Calculated properties

Ba(BF4)2 (space group R-3m); r2SCAN shifted to the HSE06 gap; photon energy at which the direct absorption coefficient reaches 1 μm⁻¹: 11.47 eV; calculated absorption onset relative to the band gap: 0.48 eV; photon energy at which the direct absorption coefficient reaches 10 μm⁻¹: 11.56 eV; linear absorption coefficient (direct transitions, 589 nm): 0.00 per μm; maximum theoretical PV efficiency for a 0.5-micrometer-thick absorber (direct absorption only): 0.0 %
RbNaTlF3 (space group P2_1/m); r2SCAN shifted to the HSE06 gap; photon energy at which the direct absorption coefficient reaches 1 μm⁻¹: 3.86 eV; calculated absorption onset relative to the band gap: 0.02 eV; photon energy at which the direct absorption coefficient reaches 10 μm⁻¹: 3.88 eV; linear absorption coefficient (direct transitions, 589 nm): 0.00 per μm; maximum theoretical PV efficiency for a 0.5-micrometer-thick absorber (direct absorption only): 0.1 %
C11H18O3 (space group P2_1); r2SCAN+rVV10 shifted to the HSE06 gap; photon energy at which the direct absorption coefficient reaches 1 μm⁻¹: 6.11 eV; calculated absorption onset relative to the band gap: 0.44 eV; photon energy at which the direct absorption coefficient reaches 10 μm⁻¹: 6.67 eV; linear absorption coefficient (direct transitions, 589 nm): 0.00 per μm; maximum theoretical PV efficiency for a 0.5-micrometer-thick absorber (direct absorption only): 0.0 %
Li2Cu2TeO6 (space group C2/m); r2SCAN shifted to the HSE06 gap; photon energy at which the direct absorption coefficient reaches 1 μm⁻¹: 3.97 eV; calculated absorption onset relative to the band gap: 0.05 eV; photon energy at which the direct absorption coefficient reaches 10 μm⁻¹: 3.99 eV; linear absorption coefficient (direct transitions, 589 nm): 0.00 per μm; maximum theoretical PV efficiency for a 0.5-micrometer-thick absorber (direct absorption only): 0.0 %